DFT results

HfO$_2$-Y$_2$O$_3$-La$_2$O$_3$-Al$_2$O$_3$ glass (molar ratio 60.1:25.9:10.5:3.5) by r²SCAN+rVV10 (remark: a learned potential made the glass; this method failed its lab check; its conductivities tend to be low) -> harmonic Allen-Feldman heat conductivity at 300 K 0.801 W m⁻¹ K⁻¹, thermal diffusivity a (T = 300 K) 0.338 mm²/s
Al$_2$O$_3$-SiO$_2$-ZrO$_2$ glass (molar ratio 41.8:36.9:21.3) by r²SCAN+rVV10 (remark: a learned potential made the glass; this method failed its lab check; its conductivities tend to be low) -> harmonic Allen-Feldman heat conductivity at 300 K 1.11 W m⁻¹ K⁻¹, thermal diffusivity a (T = 300 K) 0.486 mm²/s
In$_2$O$_3$-SiO$_2$-SnO$_2$ glass (molar ratio 58.7:28.6:12.7) by r²SCAN+rVV10 (remark: a learned potential made the glass; this method failed its lab check; its conductivities tend to be low) -> harmonic Allen-Feldman heat conductivity at 300 K 0.705 W m⁻¹ K⁻¹, thermal diffusivity a (T = 300 K) 0.294 mm²/s
Zr$_{0.7}$La$_{0.3}$O$_{1.35}$N$_{0.34}$ glass by r²SCAN+rVV10 (remark: a learned potential made the glass; this method failed its lab check; its conductivities tend to be low) -> harmonic Allen-Feldman heat conductivity at 300 K 0.859 W m⁻¹ K⁻¹, thermal diffusivity a (T = 300 K) 0.373 mm²/s
Al$_{0.74}$Si$_{0.26}$O$_{0.76}$N$_{0.58}$ glass by r²SCAN+rVV10 (remark: a learned potential made the glass; this method failed its lab check; its conductivities tend to be low) -> harmonic Allen-Feldman heat conductivity at 300 K 1.39 W m⁻¹ K⁻¹, thermal diffusivity a (T = 300 K) 0.610 mm²/s
Ta$_2$O$_5$-TiO$_2$-Sc$_2$O$_3$ glass (molar ratio 40.9:54:5.1) by r²SCAN+rVV10 (remark: a learned potential made the glass; this method failed its lab check; its conductivities tend to be low) -> harmonic Allen-Feldman heat conductivity at 300 K 0.785 W m⁻¹ K⁻¹, thermal diffusivity a (T = 300 K) 0.335 mm²/s
amorphous Sn78Ge22 oxide by r²SCAN+rVV10 (remark: a learned potential made the glass; this method failed its lab check; its conductivities tend to be low) -> harmonic Allen-Feldman heat conductivity at 300 K 0.756 W m⁻¹ K⁻¹, thermal diffusivity a (T = 300 K) 0.311 mm²/s
TiO$_2$-Nb$_2$O$_5$-HfO$_2$ glass (molar ratio 69:14.9:16.1) by r²SCAN+rVV10 (remark: a learned potential made the glass; this method failed its lab check; its conductivities tend to be low) -> harmonic Allen-Feldman heat conductivity at 300 K 0.979 W m⁻¹ K⁻¹, thermal diffusivity a (T = 300 K) 0.390 mm²/s